First-principles data

Q: What does r2SCAN give for CdAl2Te4 in P-3m1 (remark: or more)?
A: The maximum eigenvalue of the hole effective-mass tensor is 50 mₑ.

Q: What does r2SCAN give for tetragonal BaNiGeN in P4/nmm, No. 129?
A: The ρ(300 K) is 89.1 μΩ-cm.

Task: estimate the r2SCAN with independent particles and r2SCAN's gap, at long wavelengths result for tetragonal strontium perrhenate (SrRe<sub>2</sub>O<sub>8</sub>) in P4/nnc, No. 126 (gap: own, wavelength: 589, thickness: 500).
Answer: long-wavelength refractive index (IPA) 1.83 and static birefringence Δn (IPA) 0.005

Task: estimate the HSE06 result for trigonal CaAs<sub>2</sub>O<sub>6</sub> in P-31m, No. 162.
Answer: calculated bandgap 5.67 eV